First-principles data

BAlIn2Sb2As2 in Amm2, No. 38
functional: r2SCAN
volumetric mass density: 5.291 g/cm³
mean NN distance: 2.430 Å
unit-cell edge length a: 4.180 Å
b lattice parameter: 8.243 Å
cell parameter along the c axis: 12.04 Å
mean interatomic distance between aluminum and its 4 nearest neighbouring atoms: 2.556 Å

Hf2InC MAX phase, point defect B(C), 25% B
functional: PW91
mean density of states in a window of roughly ±0.4 eV centred on EF: 0.352 states/eV per atom

BiSbTe3, 2D form
functional: HSE03
calculated largest energy gap near the Fermi level: 1.016 eV
calculated gap between the highest occupied and lowest unoccupied levels: 1.016 eV

(111) antifluorite Na2S surface in Fm-3m, No. 225, 11.3 Å film
functional: PBE
electron affinity (EA): 1.6 eV

TiVSi4 in Amm2, (010) surface, 5.2 Å film
functional: PBEsol
mean density of states in a window of roughly ±0.2 eV centred on EF: 0.725 states/eV per atom

(110) cubic CdF2 surface, 7.5 Å film
functional: PBE
IP: 7.2 eV
measured: CdF2 (Fm-3m): ionisation energy 11.7 eV (photoemission threshold, Ar-sputtered and annealed surface, UPS)

(010) ZrTi2FeNi2 surface in P21/m, No. 11, 4.1 Å film
functional: PBEsol
remark: doubtful
surface energy: 2.1 J/m²

ordered In0.75Ga0.25Se in P3m1, No. 156, point defect Vac(Ga)^{0}, 32-atom cell
functional: revPBE+D3(BJ)
remark: doubtful: the moment doesn't fit the electron count, so bands are partly filled on this k-mesh
M_tot per cell: 0.787 μB
highest spin magnetic moment among all atomic sites: 0.113 μB

Nb2O5, neutral Nb vacancy (5-fold site) in a sheet, 28-atom cell
functional: HSE06
calculated gap between the highest occupied and lowest unoccupied levels: 0.722 eV
M_tot per cell: 3 μB
highest spin magnetic moment among all atomic sites: 0.688 μB

In3PAs2 in P3m1, (11-20) surface, 6.4 Å film
functional: PET-OMat-S (machine-learned potential)
surface energy: 0.5 J/m²

InGa3Al2N6 in P3m1, No. 156, point defect Vac(N)^{0} (site 4 of 6), 36-atom cell
functional: PBE
mean outward displacement of first-shell atoms from the defect site: -0.033 Å
max. displacement of host atoms: 0.056 Å

CoSe in P-3m1, No. 164
functional: PBEsol
unit-cell edge length a: 3.549 Å
cell parameter along the c axis: 5.107 Å

MgCu2ZrC2 in P4/mmm, No. 123, point defect Vac(C)^{0}, 24-atom cell
functional: PBE
max. displacement of host atoms: 0.101 Å

RuCo2IrSi8 in Cmmm, No. 65
functional: PBEsol
cell volume per atom: 14 Å3/atom

Fe2GaN in P21, No. 4
functional: PBEsol
formation enthalpy: 0.0 eV atom⁻¹

Ta2TiC3 in Immm, No. 71
functional: PBE
mean density of states in a window of roughly ±0.2 eV centred on EF: 0.310 states/eV per atom